Calculated properties

1. HfZrO₄ [Pc], Hf monovacancy, net magnetization 1 μB (q = -3), 0 μB (q = -4): r²SCAN (remark: one charge is never the lowest (negative U); the carrier changes its orbital on the way; such barriers missed their lab check, and real ones can be far lower) Eb,n (classical, CC diagram, q = -3 before capture) 0.64 eV, Marcus barrier for conduction-band electron capture by the -3 charge state 1.13 eV
2. alpha-Al₂O₃ [R3̄c], Re replacing Al, net magnetization 1 μB (q = -1), 0 μB (q = -2): r²SCAN (remark: such barriers missed their lab check, and real ones can be far lower) Eb,n (classical, CC diagram, q = -1 before capture) 0.02 eV, Marcus barrier for conduction-band electron capture by the -1 charge state 0.02 eV
3. monoclinic HfO₂ [P2₁/c], Sr replacing Hf neighboring an O monovacancy, O sublattice position coordinated by 3 Hf atoms, mean separation 2.08 Å, total spin magnetization 1 μB (charge state +1), 0 μB (charge state 0): HSE06 (remark: one charge is never the lowest (negative U); the host also self-traps holes; from an extrapolated curve; such barriers missed their lab check, and real ones can be far lower) hole capture barrier Eb (classical, CCD, initial charge state q = 0) 0.10 eV, Marcus barrier height for hole trapping at the defect with charge 0 0.12 eV